Computed values

amorphous 2:3:1 indium-gallium-zinc oxide, O atom (bonded to 2 In and 1 Ga; 3.51 Å from the defect) at an O vacancy (charge +2; the missing O was bonded to 1 In, 1 Ga and 1 Zn; nearest metals Zn at 1.7 Å, Ga at 1.9 Å, In at 2.3 Å, Ga at 3.5 Å and Ga at 3.8 Å) by DFT (r2SCAN) (remark: not checked against measurements; a learned potential made the glass; without the cell's charged background, about 0.2 eV higher per unit of positive charge; with the core hole its sign may differ) => initial-state ΔBE(O 1s) vs. the O mean in the defect-free film -0.04 eV, change in the atom's initial-state O 1s binding energy on introducing the defect 0.32 eV
non-crystalline In-Zn oxide of metal composition In:Zn = 2:1, O atom (bonded to 4 In; 2.47 Å from the defect) at interstitial H (charge -1; as a hydroxyl; nearest metals Zn at 2.4 Å, In at 2.5 Å, Zn at 2.8 Å, Zn at 2.8 Å and Zn at 2.9 Å) by DFT (r2SCAN) (remark: not checked against measurements; a learned potential made the glass; it may ionize in a larger cell; metals trap two of the electrons, and in HSE06 such forms are almost never as stable as charge +1; includes a lasting rearrangement of the glass; without the cell's charged background, about 0.2 eV higher per unit of positive charge; with the core hole its sign may differ) => initial-state ΔBE(O 1s) vs. the O mean in the defect-free film -0.34 eV, change in the atom's initial-state O 1s binding energy on introducing the defect -0.28 eV
amorphous In-Zn oxide (In:Zn = 1:2), O atom (bonded to 1 In and 3 Zn; 2.98 Å from the defect) at interstitial H (charge -1; as H on metal; nearest metals Zn at 1.6 Å, Zn at 1.8 Å, Zn at 2.5 Å, In at 2.9 Å and Zn at 3.3 Å) by DFT (r2SCAN) (remark: not checked against measurements; a learned potential made the glass; usually not the lowest form at this charge; without the cell's charged background, about 0.2 eV higher per unit of positive charge; with the core hole its sign may differ) => initial-state ΔBE(O 1s) vs. the O mean in the defect-free film 0.15 eV, change in the atom's initial-state O 1s binding energy on introducing the defect 0.07 eV
non-crystalline In-Ga oxide of metal composition In:Ga = 1:5, O atom (bonded to 3 Ga; 3.27 Å from the defect) at interstitial H (charge +1; as a hydroxyl; nearest metals Ga at 2.4 Å, Ga at 2.5 Å, Ga at 2.7 Å, Ga at 2.7 Å and In at 3.5 Å) by DFT (r2SCAN) (remark: not checked against measurements; a learned potential made the glass; includes a lasting rearrangement of the glass; without the cell's charged background, about 0.2 eV higher per unit of positive charge; with the core hole its sign may differ) => initial-state ΔBE(O 1s) vs. the O mean in the defect-free film 0.04 eV, change in the atom's initial-state O 1s binding energy on introducing the defect -0.07 eV